AlV₃C₂ in No. 194 by r2SCAN+rVV10 → cell volume per atom 10.8 A^3/atom
HgCd₅SSe₅ in No. 146 by HSE06 hybrid DFT → lowest zone-center optical phonon frequency (negative if imaginary) 33.24 1/cm